First-principles data

Within r2SCAN, the (110) face of NbTa4W (P4/mmm) (6.9 Å film) is found to have an average nearest-neighbor distance ⟨dNN⟩ of 2.754 angstrom, a film thickness (nucleus to nucleus) of 4.707 angstrom and a shortest interatomic contact of 2.712 angstrom.
Within r2SCAN+D3(BJ), CNb2Sb (R-3m) is found to have an average DOS within approximately ±0.4 eV of the Fermi level of 0.612 states/eV per atom.
Sb substituting for Co in B20 CoSi (P213) (12.5% Sb) was studied in PBEsol, where its lattice parameter along the a axis equals 4.540 angstrom, its mean distance between the dopant and its 13 nearest neighbours equals 2.673 angstrom and its atomic volume change ΔΩ/Ω0 equals 10.90 %.
Within HSE06, the (100) face of AgAlMg2S4 (I-42m) (8.5 Å film) is found to have a surface formation energy of 0.9 J/m².
Within HSE06, a (11-20) surface slab of Ba4CaTe5 (about 10 Å thick ({110} on the underlying cubic axes), with Sr for the outermost Ba) is found to have an electron affinity χ of 2.5 eV.
A (001) film of MgRhZn (about 14 Å thick (on the ordered crystal's own axes), with Cd for the outermost Mg) was studied in HSE06, where its average DOS within approximately ±0.2 eV of the Fermi level equals 0.310 states/eV per atom.
Ru5Ir3AgCu (P3m1) was studied in OFR2, where its average DOS within approximately ±0.4 eV of the Fermi level equals 0.998 states/eV per atom, its spin polarization P close to the Fermi level equals 0.74 % and its largest atomic spin magnetic moment equals 0.716 μ_B.
The (100) surface of VO (P4/nmm) (4.2 Å film) was studied in WC (remark: doubtful: it includes the strain energy of another functional's geometry), where its surface formation energy equals 1.6 J/m².
CdLi2Se4Si (I-42m) was studied in PET-OMAD-S (machine-learned potential), where its GH equals 14.98 GPa, its polycrystalline Young's modulus (Hill) equals 39.57 GPa, its C11 equals 55.21 GPa, its C12 equals 35.56 GPa, its C13 equals 27.21 GPa and its C33 equals 45.21 GPa.
Within PET-MAD-S 1.6 (machine-learned potential), Ga3In2Sb5 (I-4m2) is found to have a C44 of 33.08 GPa, a ν (Hill average) of 0.262, a Vickers hardness (empirical model) of 3.861 GPa, a longitudinal wave velocity of the polycrystalline aggregate of 3.778 km/s, a S-wave velocity of the polycrystalline material of 2.145 km/s and a θD from the mean sound velocity of 225.3 K.
The (001) face of GeRu5Sc6 (Immm) (20.2 Å film) was studied in PBEsol, where its surface formation energy equals 2.2 J/m².
Within MACE-MPA-0 (machine-learned potential), Cu substituting for Mg in MgIn2O4 (Imma) (1 in 4) is found to have an energy of substitution of 5.0 eV.